Relaxed structures from a DFT study of interstitial Si near the interface of SiO2 on Si3N4

They can include metastable forms and reference structures, such as a clean host or a free molecule. Learned potentials proposed many of the starting structures, and made any amorphous part.

A periodic cell (H22N162O150Si195, charge -1, net moment 1 μB), relaxed in HSE06:
529
Lattice="11.3 11.3 0 -11.3 11.3 0 0.0291 0.0511 25.4063" pbc="T T T"
O 8.428 8.837 0.026
Si 1.054 19.236 -0.001
O -4.977 10.145 0.138
Si -4.404 8.627 0.214
O 6.307 10.13 0.162
N 1.801 6.441 0.347
Si 6.88 8.614 0.28
Si -8.073 9.726 0.31
Si 3.232 9.717 0.335
O -0.777 10.574 0.298
O -2.287 5.9 0.352
N -0.573 7.861 0.423
O 10.516 10.58 0.354
N 1.816 17.777 0.368
O -2.222 17.11 0.45
N -0.568 19.16 0.462
Si -1.649 2.242 0.709
Si -1.654 13.548 0.689
O 5.007 5.905 0.833
N -7.088 8.367 0.804
N 4.207 8.35 0.831
O 5.02 17.223 0.779
N 1.694 9.245 0.896
N 1.692 20.566 0.893
O -0.199 2.936 0.967
O -0.21 14.251 0.953
Si 1.172 2.016 1.108
N -7.506 11.138 1.099
N 3.788 11.137 1.111
Si 1.163 13.329 1.056
Si -5.151 16.093 1.112
Si 6.144 16.093 1.07
N -2.986 3.088 1.297
Si -5.775 10.902 1.286
Si 5.519 10.9 1.304
N -2.985 14.384 1.302
Si 3.496 15.133 1.325
Si 3.502 3.818 1.369
Si -1.282 6.611 1.399
Si -1.254 17.912 1.454
N -5.015 12.326 1.634
N 6.281 12.327 1.634
O -8.728 13.836 1.74
O 2.564 13.85 1.677
N 5.105 14.808 1.715
N -4.644 7.967 1.806
N -2.02 12.155 1.806
N -6.187 14.805 1.762
N 6.637 7.954 1.863
Si -0.66 11.117 1.857
Si 10.632 11.123 1.909
N 9.276 12.168 1.851
N -0.09 5.505 2.006
Si 1.534 6.123 1.973
N -0.054 16.814 2.043
Si 1.558 17.438 1.989
Si -3.504 12.883 2.079
Si 7.787 12.894 2.086
N 0.693 12.178 2.202
N 0.685 0.877 2.252
N 2.749 16.265 2.347
N 2.724 4.96 2.356
N -4.178 5.282 2.42
Si -6.243 8.411 2.358
Si 5.041 8.406 2.395
N -4.17 16.574 2.459
Si 1.313 9.184 2.583
Si 1.322 20.497 2.588
Si -5.755 13.441 2.746
Si 5.528 13.455 2.722
Si -3.258 3.893 2.799
N -0.31 9.768 2.841
N -6.075 10.045 2.801
N 5.212 10.047 2.822
Si -3.242 15.183 2.811
Si -3.892 6.923 2.938
N -2.139 7.105 2.889
H -1.023 9.052 2.925
Si -7.522 11.011 2.896
Si 3.765 11.014 2.898
N -2.132 18.41 2.926
N -0.301 21.067 2.877
Si -3.889 18.215 2.98
H -1.008 20.346 2.959
N 1.481 7.535 3.082
N 1.495 18.849 3.091
N -4.193 13.828 3.422
N 7.081 13.851 3.413
H 3.643 18.178 3.445
Si -0.317 4.619 3.461
H 3.633 6.872 3.484
N -8.9 10.185 3.526
N 2.388 10.178 3.518
Si -0.299 15.921 3.484
N 4.315 12.568 3.634
N -1.807 3.85 3.737
N -6.877 7.475 3.665
N 4.404 7.481 3.706
N -6.969 12.551 3.654
N 0.891 14.72 3.746
N 0.874 3.425 3.757
Si 0.719 12.987 3.816
N -1.794 15.154 3.753
Si 2.395 15.535 3.85
Si 0.709 1.695 3.853
Si 2.38 4.232 3.861
H -1.57 1.878 4.115
H -1.552 13.205 4.092
N -0.832 12.582 4.422
N -0.835 1.287 4.468
Si -1.641 6.718 4.526
N -0.136 5.997 4.644
N -4.47 7.38 4.564
N 6.828 7.38 4.598
Si -1.636 18.019 4.559
N 2.415 5.659 4.74
Si 1.349 6.913 4.726
N 2.42 16.965 4.728
N -0.129 17.3 4.671
Si 1.353 18.22 4.731
N -9.333 12.443 4.914
N 1.967 12.437 4.895
N 3.437 3.519 5
N 3.438 14.824 5.001
N -2.858 5.558 5.109
Si -6.052 7.203 5.143
Si -9.404 10.719 5.107
Si 1.893 10.714 5.097
Si -7.767 13.157 5.114
Si 3.529 13.16 5.102
N -2.86 16.861 5.123
Si 5.245 7.203 5.172
H -3.873 13.759 5.192
H 7.414 13.765 5.196
Si -2.271 4.021 5.45
Si -2.271 15.326 5.464
N 0.32 10.415 5.653
N 0.329 21.717 5.683
N -2.036 7.786 5.83
Si -1.025 11.611 5.753
Si 10.281 11.608 5.793
Si -3.513 6.854 5.909
Si -3.513 18.15 5.938
N -2.033 19.077 5.867
Si 3.313 4.983 5.965
N 4.87 5.663 6.027
N -3.24 14.016 5.958
N 8.06 14.013 5.953
Si 3.313 16.292 5.959
N 4.874 16.965 6.009
N 1.862 7.695 6.209
N -8.229 10.146 6.249
N 3.069 10.138 6.238
N 1.864 19.003 6.21
N -2.39 10.689 6.251
N 8.918 10.68 6.278
H -0.443 4.988 6.351
H -5.755 10.664 6.448
H 5.551 10.664 6.415
H -0.455 16.312 6.367
N -6.237 8.271 6.537
N -1.117 4.288 6.637
N 5.063 8.274 6.56
N -7.123 12.834 6.694
N 4.182 12.83 6.675
N -1.129 15.614 6.656
Si -7.941 8.525 6.792
Si 3.355 8.52 6.8
Si -2.012 9.094 6.872
Si -2.009 20.387 6.906
Si -7.028 11.134 6.988
Si 4.28 11.128 6.963
N -0.571 0.848 7.33
N -0.579 12.162 7.286
N 2.283 5.165 7.37
N -4.295 6.56 7.383
Si 0.344 10.65 7.358
N 2.284 16.484 7.365
Si -5.51 16.573 7.442
Si 5.798 16.576 7.422
N -4.3 17.854 7.409
Si 0.355 21.94 7.389
Si -3.838 13.795 7.545
Si 7.468 13.789 7.543
N 6.066 14.848 7.639
Si 1.833 6.789 7.735
N -3.612 9.167 7.714
N 7.687 9.163 7.74
Si -3.33 10.901 7.728
Si 7.971 10.897 7.748
N -5.241 14.846 7.653
Si 1.832 18.104 7.742
Si -4.974 8.139 7.835
Si 6.322 8.136 7.858
N -0.55 9.294 7.924
N -4.512 12.178 7.911
N 6.79 12.173 7.907
N -0.545 20.588 7.958
N -9.67 11.511 8.15
N 1.625 11.524 8.107
Si -6.626 13.851 8.095
Si 4.679 13.851 8.071
Si -1.046 3.788 8.229
Si -1.049 15.104 8.243
N 0.587 3.154 8.271
N 3.166 7.684 8.326
N 0.587 14.471 8.253
N 3.169 19.002 8.322
Si 0.53 1.493 8.425
Si 0.525 12.808 8.375
N -2.373 2.713 8.494
N -2.377 14.027 8.491
Si 1.956 4.064 8.63
Si 1.957 15.375 8.616
N -7.094 10.852 8.712
N 4.206 10.851 8.687
N 4.912 16.852 8.838
N 4.902 5.54 8.857
N 0.575 6.96 8.914
N -8.037 14.389 8.886
N 3.271 14.405 8.855
N 0.586 18.261 8.94
N -2.427 11.163 9.162
N 8.872 11.165 9.181
Si -5.642 11.68 9.235
Si 5.654 11.676 9.224
Si 0.238 8.617 9.269
Si 0.235 19.911 9.309
Si -6.995 7.025 9.429
Si 4.295 7.014 9.447
N -5.677 8.155 9.447
Si -8.715 10.978 9.446
Si 2.581 10.989 9.404
N 5.611 8.147 9.462
N -1.087 4.867 9.556
Si -1.901 12.762 9.552
Si 9.403 12.76 9.577
N -1.081 16.166 9.586
H -6.029 16.283 9.617
H 5.275 16.29 9.597
N -6.21 13.166 9.715
N 5.088 13.166 9.69
N 1.683 9.566 9.827
N -0.225 12.577 9.922
N 1.683 20.855 9.87
N -0.219 1.272 9.981
H -1.928 4.832 10.111
N 1.702 4.846 10.15
H -1.927 16.141 10.133
N 1.704 16.14 10.146
Si 0.235 5.751 10.171
Si 0.244 17.05 10.198
N -4.832 10.654 10.281
N 6.459 10.65 10.275
Si -7.744 13.601 10.422
Si 3.56 13.615 10.39
N 2.393 12.325 10.624
Si -3.248 11.186 10.655
Si 8.039 11.189 10.667
N -8.902 12.302 10.674
Si -5.43 9.147 10.829
Si 5.857 9.145 10.839
N -0.404 8.707 10.853
N -2.873 12.885 10.942
N -0.402 19.987 10.9
N 3.866 6.49 11.039
H -2.514 7.073 10.971
N 8.428 12.888 10.963
N 3.864 17.805 11.015
H -2.504 18.341 11.031
Si 2.915 5.029 11.347
Si 0.638 12.19 11.321
Si 2.925 16.338 11.325
Si 0.632 0.868 11.392
Si 1.163 9.237 11.43
Si 1.167 20.522 11.469
Si -1.344 7.561 11.713
N -7.65 14.782 11.714
N 3.665 14.796 11.68
N -0.163 6.266 11.79
N -0.133 17.561 11.833
Si -1.339 18.84 11.774
O -4.241 8.759 11.897
O 7.048 8.758 11.903
N -6.823 9.174 11.9
N 4.467 9.173 11.907
N 0.941 10.719 12.213
N -2.592 10.781 12.212
N 8.694 10.771 12.217
Si -7.534 7.641 12.305
Si 3.749 7.645 12.316
N 2.018 8.015 12.332
N -10.351 10.684 12.281
N 2.041 19.326 12.387
Si -2.229 12.499 12.457
Si 9.055 12.485 12.484
N -0.523 12.937 12.527
N -0.538 1.588 12.615
O 2.233 16.741 12.748
O 2.192 5.421 12.76
Si 1.122 6.633 12.877
O 5.615 16.053 12.894
Si 1.153 17.933 12.923
Si -3.851 9.948 12.98
Si 7.416 9.965 12.979
N -5.21 11.062 13.013
N 6.071 11.091 12.988
O -5.746 16.048 12.992
Si 4.516 14.873 13.227
N -1.706 8.195 13.257
Si -6.68 10.238 13.306
Si 4.612 10.258 13.305
Si -6.813 14.831 13.274
N -1.716 19.434 13.332
O 3.283 11.178 13.448
H -1.134 9.007 13.459
O -8.026 11.122 13.51
O -3.29 12.97 13.619
O 7.997 12.974 13.635
O -5.926 13.534 13.592
O 5.362 13.569 13.601
H -1.136 20.236 13.556
N -6.638 7.053 13.736
Si 1.719 10.836 13.72
O -3.837 6.765 13.823
N 4.592 7.069 13.777
Si -9.586 10.75 13.8
Si -5.275 5.969 13.88
Si -4.805 12.451 13.933
Si 6.472 12.465 13.937
Si 5.937 5.975 13.982
O -3.911 18.058 13.953
Si 0.103 13.268 14.058
O 1.095 14.531 14.147
Si 0.058 1.849 14.18
O 1.092 3.079 14.264
O 0.763 6.929 14.434
Si -2.88 7.94 14.47
O 1.505 9.481 14.511
O 0.984 11.996 14.531
O 3.552 15.167 14.54
O 0.852 18.2 14.503
Si -2.942 19.267 14.523
O 3.533 3.706 14.613
N -3.716 9.443 14.623
N 7.542 9.471 14.605
O -10.375 11.856 14.631
O 1.551 20.724 14.67
N -6.434 9.539 14.885
N 4.835 9.573 14.886
O -1.118 13.458 15.074
O -1.122 2.036 15.241
Si -6.763 7.909 15.234
O -5.049 5.169 15.281
Si 4.439 7.965 15.261
Si 1.426 8.112 15.341
Si 2.181 14.774 15.344
Si 2.195 3.268 15.449
O -4.896 11.826 15.443
O 6.363 11.848 15.435
O -5.196 16.465 15.392
Si 1.551 19.327 15.461
Si -4.993 10.187 15.608
Si 6.292 10.207 15.641
O 2.928 7.712 15.774
O 3.069 18.922 15.827
O -2.161 7.715 15.886
O -2.262 19.166 15.98
O 2.405 13.397 16.176
O -5.635 7.384 16.302
O -8.896 13.156 16.266
O 5.504 7.38 16.353
O 1.438 15.82 16.39
O 1.514 4.327 16.51
O 0.576 8.486 16.644
Si -4.913 5.959 16.684
Si -1.155 13.422 16.678
Si -5.045 17.295 16.773
O -0.802 17.308 16.849
Si -1.154 1.945 16.857
O -0.715 5.833 16.897
O 0.835 19.564 16.876
O 1.827 10.84 17.107
O -2.571 12.826 17.103
Si -1.954 6.812 17.206
O -5.095 9.949 17.218
O 6.302 9.923 17.201
O 8.692 12.719 17.231
O -3.424 6.106 17.311
Si 1.656 12.44 17.274
O 0.058 12.572 17.256
O -0.969 14.888 17.27
Si 0.109 16.077 17.33
O -3.528 17.464 17.323
Si -2.077 18.201 17.256
O 0.07 1.016 17.353
Si -9.63 12.211 17.412
O -0.838 3.388 17.479
Si 0.194 4.619 17.45
O -9.366 10.592 17.501
O 5.544 16.406 17.711
Si 1.143 9.524 17.806
O -5.808 16.448 17.889
Si 1.189 20.569 18.108
O 4.358 9.139 18.42
O -6.585 14.074 18.441
O 4.574 14.176 18.356
Si -3.3 13.059 18.513
O -3.979 14.523 18.515
O -1.607 7.59 18.593
O -0.247 9.85 18.619
Si 5.518 10.424 18.63
Si -5.432 10.745 18.596
Si 7.776 12.838 18.572
O 7.174 14.367 18.601
Si 2.943 8.459 18.731
O -6.894 11.423 18.699
O 6.659 11.756 18.727
O -4.44 11.981 18.709
O 2.216 12.984 18.684
Si 5.786 15.173 18.717
O -1.738 18.876 18.698
O -0.237 21 18.744
O 4.276 11.519 18.777
O -9.003 12.862 18.76
Si -5.438 15.167 18.788
O 0.494 16.291 18.871
O 0.624 4.937 18.963
Si -7.435 12.888 19.144
Si 3.784 12.983 19.113
O 2.084 19.726 19.191
Si -1.279 8.927 19.46
Si -1.369 20.192 19.586
O 8.886 12.667 19.746
O -2.217 12.775 19.673
O -2.714 9.6 19.755
O 8.54 9.632 19.871
O -5.237 9.827 19.924
O 5.975 9.806 20.11
O 5.742 15.942 20.141
O 3.828 17.888 20.19
O -5.378 15.708 20.299
Si 0.695 16.259 20.467
Si 2.484 18.774 20.457
Si 0.864 4.882 20.555
O 4.031 6.248 20.58
Si 2.774 7.269 20.673
O -7.322 13.231 20.715
O 3.889 13.443 20.661
O 1.806 15.126 20.741
O 2.032 3.782 20.796
Si -3.897 9.836 20.843
O 1.28 17.738 20.841
O -0.619 8.782 20.948
Si 7.325 9.843 20.944
O 1.434 6.351 20.979
Si 4.841 16.927 21.042
O -0.693 20.057 21.072
Si -2.28 12.269 21.211
O -0.52 4.46 21.344
Si 5.079 5.309 21.337
Si 8.915 12.247 21.291
O -0.674 15.856 21.293
O -3.582 11.31 21.49
Si 3.121 14.572 21.498
O -0.994 11.361 21.587
O 10.229 11.364 21.646
Si -8.055 14.368 21.595
O 7.651 11.281 21.675
O 2.839 19.736 21.724
O 3.05 8.296 21.925
O 3.981 15.876 21.933
O -2.315 2.393 22.035
O -5.507 6.546 21.951
O -4.001 8.698 21.994
O -2.308 13.683 22.005
O 7.289 8.638 22.056
Si -0.382 9.944 22.078
O 6.059 6.234 22.192
O -7.045 15.494 22.184
Si -0.478 21.26 22.163
O 1.208 10.191 22.301
O 1.102 21.561 22.402
Si -1.22 3.501 22.485
Si -1.26 14.842 22.452
O -8.67 13.58 22.834
O 2.676 13.803 22.825
Si -4.479 7.393 22.851
Si 6.925 7.351 22.963
Si 2.249 9.165 22.997
O -0.005 13.996 22.994
Si 2.171 20.496 22.973
O -0.02 2.617 23.09
O -3.212 6.461 23.261
O -1.097 9.447 23.447
O -3.034 17.873 23.447
O -1.173 20.752 23.531
Si 1.428 2.859 23.71
O -1.947 4.317 23.69
O 1.52 4.539 23.748
Si 1.412 14.261 23.68
O -1.99 15.585 23.698
O 1.286 8.15 23.822
O 1.445 15.938 23.772
O 1.271 19.435 23.814
O 3.713 6.487 24.04
O 3.68 17.85 24.012
O -8.085 9.815 24.066
O 3.23 9.846 24.104
Si -2.955 5.347 24.422
N -5.175 7.786 24.373
N 6.144 7.755 24.439
Si -2.906 16.648 24.502
Si 2.567 5.454 24.603
Si 2.546 16.813 24.592
H -1.742 13.125 24.721
H 9.557 13.102 24.748
O 1.504 13.2 24.904
O 1.54 1.848 24.971
O -4.361 4.747 25.013
Si -1.309 9.259 25.037
Si -6.577 7.167 25.124
O -4.345 16.083 25.056
Si -1.333 20.562 25.118
O 3.378 4.198 25.227
Si 4.73 7.139 25.161
O 3.362 15.544 25.188
O -2.84 8.895 25.28
Si 1.09 7.972 25.4
